First-principles data

rhombohedral perovskite LAO, pair made of a Hf-on-Al substitution and a La vacancy, in its lowest form at each charge | HSE (remark: rough, as the host's stress is far from linear; the supercell may bias an open shell's anisotropy; it may have changed its form; not checked against measurements) | formation enthalpy change of the defect in charge state -1 with uniaxial loading along [100] to +1% strain, preferred orientation, Fermi energy at the valence-band edge: -153 meV